Computed values

Q: What does r²SCAN give for the (101) surface of Zr2Ni (I4/mcm) (6.0 Å film)?
A: The density of states within about 0.2 eV of the Fermi level is 1.050 states/eV per atom.

Q: What does PBE+D4 give for the (100) surface of CaN2 (I4/mmm) (10.6 Å film)?
A: The density of states within about 0.2 eV of the Fermi level is 0.450 states/eV per atom.

Task: estimate the GGA-PBEsol result for the (111) surface of Tl2WCl6 (Fm-3m) (17.4 Å film).
Answer: density of states within about 0.2 eV of the Fermi level 1.225 states/eV per atom

Q: What does GGA-PBE give for the (100) face of tetragonal AsLaMn (P4/nmm) (slab thickness = 4.0 Å) (remark: doubtful)?
A: The density of states within about 0.2 eV of the Fermi level is 0.314 states/eV per atom and the spin polarisation near the Fermi level is 19.21 %.

Q: What does DFT-LDA give for the (110) face of L10 CuNi (slab thickness = 6.9 Å) (remark: doubtful)?
A: The density of states within about 0.2 eV of the Fermi level is 1.328 states/eV per atom.

Task: estimate the WC result for a (11-20) slab of VB2 (vanadium diboride) (thickness ≈ 8 Å, Cr substituted for the outermost V).
Answer: density of states within about 0.2 eV of the Fermi level 0.498 states/eV per atom, spin polarisation near the Fermi level 44.14 % and largest spin moment on one atom 1.186 μB

Task: estimate the GGA-PBEsol result for the (11-20) face of trigonal Al6CuNi2Pt (P3m1) (slab thickness = 4.1 Å) (remark: doubtful).
Answer: density of states within about 0.2 eV of the Fermi level 0.592 states/eV per atom

Task: estimate the r²SCAN result for the (100) surface of SrCu2As2 (I4/mmm) (6.2 Å film).
Answer: density of states within about 0.2 eV of the Fermi level 0.367 states/eV per atom

Q: What does GGA-PBEsol give for the (11-20) face of WC-type niobium nitride (P-6m2) (slab thickness = 7.3 Å)?
A: The density of states within about 0.2 eV of the Fermi level is 0.550 states/eV per atom.

Q: What does DFT-LDA give for the (100) face of monoclinic MoSi4W (C2/m) (slab thickness = 15.6 Å)?
A: The density of states within about 0.2 eV of the Fermi level is 0.311 states/eV per atom.

Task: estimate the WC result for the (0001) face of hexagonal close-packed zinc (slab thickness = 14.8 Å).
Answer: density of states within about 0.2 eV of the Fermi level 0.201 states/eV per atom

Task: estimate the r²SCAN result for the (010) face of orthorhombic palladium monosilicide (slab thickness = 8.6 Å).
Answer: density of states within about 0.2 eV of the Fermi level 0.391 states/eV per atom

Task: estimate the WC result for the (100) face of orthorhombic Mo2Nb (Fmmm) (slab thickness = 8.0 Å).
Answer: density of states within about 0.2 eV of the Fermi level 1.061 states/eV per atom

Q: What does WC give for the (001) face of cubic Zr (zirconium) (Fm-3m) (slab thickness = 4.5 Å)?
A: The density of states within about 0.2 eV of the Fermi level is 1.399 states/eV per atom.

Q: What does DFT-LDA give for the (11-20) face of rhombohedral Ca2N (dicalcium nitride) (R-3m) (slab thickness = 3.6 Å)?
A: The density of states within about 0.2 eV of the Fermi level is 0.359 states/eV per atom.

Q: What does GGA-PBEsol give for the (101) face of tetragonal AuPZr4 (P4/mcc) (slab thickness = 8.3 Å)?
A: The density of states within about 0.2 eV of the Fermi level is 1.054 states/eV per atom.

Q: What does GGA-PBEsol give for hexagonal HfMoN2 (P-6m2)?
A: The density of states within about 0.2 eV of the Fermi level is 0.426 states/eV per atom and the mean Fermi velocity is 4.890 10⁵ m/s.

Q: What does GGA-PBEsol give for the (110) face of orthorhombic Co2FePt (Pmmm) (slab thickness = 4.2 Å)?
A: The density of states within about 0.2 eV of the Fermi level is 0.987 states/eV per atom, the spin polarisation near the Fermi level is -56.25 % and the largest spin moment on one atom is 2.777 μB.

Task: estimate the GGA-PBEsol result for the (110) face of CsCl-type CoTi (slab thickness = 10.5 Å).
Answer: density of states within about 0.2 eV of the Fermi level 0.921 states/eV per atom, spin polarisation near the Fermi level 13.34 % and largest spin moment on one atom 0.538 μB

Q: What does r²SCAN give for the (100) surface of TaWMoSi6 (Fmm2) (6.8 Å film)?
A: The density of states within about 0.2 eV of the Fermi level is 0.730 states/eV per atom.

Task: estimate the PBE+D3(BJ) result for CuPt-ordered GaInSb2 (remark: doubtful).
Answer: density of states within about 0.2 eV of the Fermi level 0.018 states/eV per atom

Q: What does GGA-PBE give for cubic AgAl3 (Pm-3m)?
A: The density of states within about 0.2 eV of the Fermi level is 0.348 states/eV per atom and the mean Fermi velocity is 12.94 10⁵ m/s.

Q: What does GGA-PBE give for the (110) face of C49 titanium disilicide (slab thickness = 10.3 Å)?
A: The density of states within about 0.2 eV of the Fermi level is 0.458 states/eV per atom.

Task: estimate the GGA-PBE result for the (111) surface of Co (Fm-3m) (16.0 Å film).
Answer: density of states within about 0.2 eV of the Fermi level 1.001 states/eV per atom, spin polarisation near the Fermi level -69.49 % and largest spin moment on one atom 1.767 μB

Q: What does PW91 give for the (100) face of ε-Cu3Sn (Pmmn) (slab thickness = 6.3 Å)?
A: The density of states within about 0.2 eV of the Fermi level is 0.366 states/eV per atom.

Task: estimate the PBE+D3(BJ) result for a freestanding sheet of triclinic TiBr3 (titanium tribromide) (P-1) (layer number N = 1) (remark: doubtful).
Answer: density of states within about 0.2 eV of the Fermi level 0.426 states/eV per atom and spin polarisation near the Fermi level 99.95 %

Task: estimate the GGA-PBEsol result for the (11-20) face of rhombohedral Ca2P (R-3m) (slab thickness = 10.4 Å).
Answer: density of states within about 0.2 eV of the Fermi level 0.423 states/eV per atom

Task: estimate the GGA-PBEsol result for the (100) face of tetragonal NiSnTe4Tl2 (I-42m) (slab thickness = 12.5 Å).
Answer: density of states within about 0.2 eV of the Fermi level 0.791 states/eV per atom and largest spin moment on one atom 0.705 μB

Q: What does GGA-PBE give for the (110) face of monoclinic C3Nb4V2 (C2/m) (slab thickness = 12.0 Å)?
A: The density of states within about 0.2 eV of the Fermi level is 0.667 states/eV per atom.

Task: estimate the GGA-PBE result for the (010) face of monoclinic AlB3Cr (Cm) (slab thickness = 5.9 Å) (remark: doubtful).
Answer: density of states within about 0.2 eV of the Fermi level 0.457 states/eV per atom

Q: What does revPBE give for the (11-20) face of rhombohedral CN3NbTi3 (R3m) (slab thickness = 7.6 Å)?
A: The density of states within about 0.2 eV of the Fermi level is 0.484 states/eV per atom.

Q: What does GGA-PBE give for the (10-10) face of trigonal CHfN2Zr2 (P-3m1) (slab thickness = 8.4 Å)?
A: The density of states within about 0.2 eV of the Fermi level is 0.337 states/eV per atom.